First-principles data

HSE06 on r2SCAN+rVV10 geometries gives P21/c-phase Hf0.5Zr0.5O2 with 3.12% of the cation sites taken by Al and 1.56% of the anion sites taken by F (0 GPa, Zr16Hf15AlO63F quasirandom supercell, single configuration) (remark: not checked against measurements) a highest filled level relative to the polar Pca21 phase's (aligned at the anions) of 0.06 eV and a lowest empty level relative to the polar Pca21 phase's (aligned at the anions) of -0.30 eV.
r2SCAN+rVV10 gives the etch step CHF3(g) → CF2 (near the surface, with no covalent bond to it) + F (on 1 Hf) + H (on 1 O) (CHF3 breaking its C-F bond) on m-HfO2(-111), clean surface (periodic surface cell, 1.31 nm² in area) a Bader charge of the reacting Hf atom at the transition state of 2.77 e, a Bader charge of the reacting O atom at the transition state of -1.30 e, a Bader charge of the reacting C atom at the transition state of 1.40 e and a Bader charge of the reacting F atom at the transition state of -0.67 e.
PBE0-D3(BJ) predicts that gaseous Mo(thd)3 (thd: 2,2,6,6-tetramethyl-3,5-heptanedionato) has an energy of the broken-symmetry doublet relative to the quartet of 71.3 kJ/mol.
r2SCAN+rVV10//rev-vdW-DF2 predicts that the surface reaction H2O(ads) → OH(ads) + H(ads) on Ru(0001) precovered with 1.9 ethylcyclopentadienyl groups per nm² (slab area 1.59 × 10⁻¹⁴ cm² per cell) (remark: the same calculation in rev-vdW-DF2 missed its lab check on clean surfaces' barriers; the clean surface's cell may differ in width) has an energy of the transition state less that on the clean surface, both relative to the gas of -0.09 eV.